Simulation summary

Compound, System, Functional, Remark, Result
a-HfO₂ slab with 6.7 surface OH per nm², "reaction C2H6ClOSi* + H* → C2H7ClOSi at a full inhibitor layer of dichlorodimethylsilane (bound by SiMe2Cl2 + H* → SiC2H6Cl* + HCl; 3.3 per nm²), slab cell with a surface area of 1.19 nm²", rev-vdW-DF2//r2SCAN+rVV10, r2SCAN+rVV10 missed its lab check on layers' densities and losses; one patch of a glass that a learned potential made, "energy change of reaction, with the products still adsorbed 0.46 eV; ΔE_rxn (separated products) 1.26 eV; energy of desorption of the volatile product 0.80 eV"
"methylated amorphous SiO2 (a model of SiOCH), with 2.8 Si-CH3 and 1.4 OH per nm², carrying the product of O-H* + MoCp2H2 → O-MoH2(C5H5)* + CpH", "reaction MoH2(C5H5)* + H2 → MoH3* + CpH, slab cell with a surface area of 1.45 nm²", HSE06-D3(BJ)//r2SCAN+rVV10, not checked against measurements; one patch of a glass that a learned potential made; the slab may have a lower form, "overall reaction energy, separated reactants to separated products 2.86 eV"
(0001) face of ruthenium with atomic oxygen adsorbed in one of every four hcp hollows (2×2 periodicity), "reaction Ru(EtCp)2 → C14H17Ru* + H* (by C-H scission, with the H going to the surface's O; Ru(EtCp)2 = bis(ethylcyclopentadienyl)ruthenium) at a full inhibitor layer of (dimethylamino)trimethylsilane (bound by SiMe3(NMe2) → SiC3H9* + C2H6N*; 1.1 per nm²), slab cell with a surface area of 1.76 nm²", rev-vdW-DF2//r2SCAN+rVV10, "not checked against measurements; the inhibitors move aside, over an unknown barrier", adsorbed-product state energy with respect to the isolated reactants 0.98 eV
bare Cu(111), "reaction C4H7O2* → C4H7O* + O* at a full inhibitor layer of butanoic acid (bound by nPrCOOH → C4H7O2* + ½ H2; 6.1 per nm²), 1.48 nm² cell", r2SCAN+rVV10, this method missed its lab check on layers' densities and losses; the products may lie far above their lowest places, "energy change of reaction, with the products still adsorbed 1.77 eV"
clean (100) surface of TiN, "reaction RuCpEt(CO)2 → RuC9H10O2* (in which its C bonds to the surface's N; RuCpEt(CO)2 = dicarbonyl(cyclopentadienyl)(ethyl)ruthenium), slab cell with a surface area of 1.16 nm²", RPBE//r2SCAN+rVV10, not checked against measurements, adsorbed-product state energy with respect to the isolated reactants 1.14 eV
a-Al₂O₃ slab with 7.2 surface OH per nm², "reaction O-H* + SiMe3(NMe2) → O-SiMe3* + HNMe2 (SiMe3(NMe2) = (dimethylamino)trimethylsilane), slab cell with a surface area of 1.11 nm²", optB88-vdW//r2SCAN+rVV10, not checked against measurements; one patch of a glass that a learned potential made; the slab has a lower form, adsorbed-product state energy with respect to the isolated reactants -2.04 eV; energy of desorption of the volatile product 0.94 eV
bare Mo(110), "reaction HfCp2Me2 → Hf(C5H5)2Me* + Me* (HfCp2Me2 = bis(cyclopentadienyl)dimethylhafnium), 1.12 nm² cell", r2SCAN+rVV10, not checked against measurements; other bonds change too, adsorbed-product state energy with respect to the isolated reactants -2.35 eV